First-principles data

Crystal & System & Functional & Remark & Bader charge on Na at the site of attack [e] & Partial charge (Bader) on the leaving O [e] & Partial charge (Bader) on the molecule's F [e] & Bader charge on the transferred H atom [e] \\
\hline
amorphous Na2Si2O5 & reaction Na-O + HF → Na-F + H-O of one molecule with one Na-O bond, at one 2.2 Å bond picked for a low transition state and for a low product, with the attacked Na bonded to 3 O, and the leaving O to 1 Si and 2 Na at angles of 87° and 145° to the bond, in the product & r2SCAN+rVV10 & a learned potential made the glass; other bonds change too; the molecule falls apart with no barrier & 0.89 & -1.50 & -0.89 & 0.66 \\